Simulation summary

r2SCAN meta-GGA predicts that an As atom occupying a Se lattice site in Ag1 Cd2 Ga1 Se4 (space group I-42m) (1 in 16) has a lattice constant a of 6.088 Å, a unit cell dimension c of 11.58 Å, a mean dopant–neighbour distance over the 4 closest atoms of 2.553 Å and a relative variation of the volume per atom of -0.061 %.

HSE06 hybrid DFT predicts that the (110) surface of Ni1 Y2 Zn1 (space group Fm-3m) (9.7 Å film) has a workfunction of 3.4 eV.

r2SCAN meta-GGA gives Sb substituting for Si (4-fold site) in Sr2Pd4ZnSi3 (space group P-4m2) (1 in 12) a lattice constant a of 4.379 Å, a unit cell dimension c of 9.916 Å, a mean dopant–neighbour distance over the 4 closest atoms of 2.697 Å and a relative variation of the volume per atom of 1.468 %.

HSE06 hybrid DFT gives a P atom occupying a N lattice site in Ir1 La1 N1 Si1 (space group P4/nmm) (1 in 8) an energy of substitution of 0.9 eV.

PET-MAD-S 1.6 (machine-learned potential) predicts that Al2 Ru3 Ti1 (space group Cmmm) has an atomic volume of 14 Å3/atom.

N12 predicts that a N atom occupying an O lattice site (4-fold site) in Bi1 Na1 O6 Zr2 (space group R3) (1 in 18) has a net spin magnetic moment per cell of 1 μB and a highest spin magnetic moment among all atomic sites of 0.595 μB.

DFT-LDA predicts that a neutral H interstitial in ZrCo3Si2 (space group C2/m) (36-atom cell) has a DOS within ~0.4 eV of EF of 0.702 states/eV per atom.

GGA-PBEsol gives LiNbO3-type LiUO3 an atomic volume of 13 Å3/atom.

rev-vdW-DF2 predicts that W substituting for Mo (next to 5 Se and 1 Te) in NbMo3Se7Te (space group P1) (1 in 6) has a DOS within ~0.4 eV of EF of 0.374 states/eV per atom.

r2SCAN meta-GGA predicts that Al1 Fe5 V4 (space group P4/mmm) (remark: doubtful) has an atomic volume of 12 Å3/atom.

DFT-LDA predicts that Ba1 Ge2 Ni1 Ru1 (space group I-4m2) has a calculated band gap of 0.0 eV.

GGA-PBEsol predicts that the (10-10) surface of MnSn (space group P6/mmm) (12.3 Å film) has a γ_surf of 1.4 J/m².

In the lab, CeTi2O6 (C2/m) shows a band gap of 2.7 eV. DD-RSH-CAM gives CeTi2O6 (space group P-31m) a calculated largest Eg near the Fermi energy of 5.096 eV and a calculated HOMO-LUMO energy gap ΔEHL of 5.096 eV.

HSE06 hybrid DFT predicts that Ag1 Cd1 Ge1 Li1 Se3 Te1 (space group P1) has an energy relative to the composition-weighted average of Li2CdGeSe3Te and Ag2CdGeSe3Te in their Cm forms of -1.634 meV per atom.

TM gives Sc2 Zn1 (space group I4/mmm) (remark: doubtful: it includes the strain energy of another functional's geometry) a formation energy from the elements of -0.2 eV/atom.

r2SCAN meta-GGA gives the (100) surface of Ti2Co2Cu (space group P4/mbm) (6.7 Å film) a γ_surf of 2.4 J/m².

GGA-PBEsol predicts that Ca2Pd3Al4Ge (space group P-4m2) has a formation energy from the elements of -0.7 eV/atom.

r2SCAN meta-GGA gives Cs2 F6 Fe1 Rb1 (space group Fm-3m) a calculated band gap of 2.8 eV.

HSE06 hybrid DFT gives a neutral Ba vacancy defect (9-fold site) in Ba8 Pt5 (space group Amm2) (26-atom cell) a DOS within ~0.4 eV of EF of 0.504 states/eV per atom.

r2SCAN+rVV10 gives Cr substituting for V in CaV2O5 (space group Pmmn) (1 in 8) (remark: not the ground state) a net spin magnetic moment per cell of 9 μB and a highest spin magnetic moment among all atomic sites of 1.683 μB.

BLYP gives AlB2-type NbB2 (space group P6/mmm) a DOS within ~0.4 eV of EF of 0.337 states/eV per atom.

optB88-vdW gives the (110) surface of Sc2 Zn1 Zr1 (space group P4/mmm) (6.8 Å film) a DOS within ~0.2 eV of EF of 1.572 states/eV per atom.

GGA-PBEsol gives the (010) surface of Ba1 Cu1 Sc1 Se3 (space group P2_1/m) (8.0 Å film) a γ_surf of 0.6 J/m².

r2SCAN meta-GGA gives a Ta atom occupying a Hf lattice site (15-fold site) in Hf2 Ni12 P7 (space group P-6) (1 in 4) a DOS within ~0.4 eV of EF of 0.430 states/eV per atom.

PET-MAD-S 1.6 (machine-learned potential) gives As3 Ba10 P3 (space group Amm2) (remark: doubtful: the cell and its end members may not have kept one structure) an energy relative to the composition-weighted average of Ba5As3 and Ba5P3 in their P63/mcm forms of 2.608 meV per atom.

GGA-PBEsol gives Y2Au2Zn3 (space group C2/m) a formation energy from the elements of -0.6 eV/atom.

HSE06 hybrid DFT predicts that a neutral interstitial Kr atom in Be1 Te2 Zn1 (space group Pmc2_1) (32-atom cell) has a calculated largest Eg near the Fermi energy of 2.201 eV and a calculated HOMO-LUMO energy gap ΔEHL of 2.201 eV.

SevenNet-0 (machine-learned potential) predicts that the (110) surface of Mo5 Nb4 W1 (space group P4/mmm) (9.0 Å film) has a γ_surf of 2.4 J/m².

PBEsol+DMFT gives Nb1 Te2 (space group Cm) a long-time d-shell moment in the paramagnet (maximum over sites) of 0.296 μB, a largest unscreened (instantaneous) d-shell local moment of 1.761 μB and a quasiparticle mass enhancement of 1.191.

SG4 gives Al2 O9 Sr3 Ti1 (space group P-3m1) a DOS within ~0.4 eV of EF of 0.566 states/eV per atom.

LAK gives As1 Ga1 In1 Sb1 (space group P3m1) (remark: doubtful: the gap is so narrow that the bands may be crossed or inverted) a calculated band gap of 0.1 eV.

GGA-PBEsol predicts that a Li atom occupying a Zn lattice site in La2 Pt3 Zn2 (space group P2_1/m) (1 in 8) has a DOS within ~0.4 eV of EF of 0.493 states/eV per atom.